Simulation summary

formula, symmetry, case, method, result
MgSnPbBr6, P312, under an applied pressure of 8 GPa, PBEsol, lowest Γ-point phonon frequency excluding acoustic modes (imaginary reported as negative) -28.40 cm-1; mean electronic dielectric constant ε_∞ 6.167; isotropically averaged refractive index n(λ → ∞) 2.483
Zn5S3Se2, R3m, -, PBEsol, lowest Γ-point phonon frequency excluding acoustic modes (imaginary reported as negative) 40.03 cm-1; mean electronic dielectric constant ε_∞ 6.564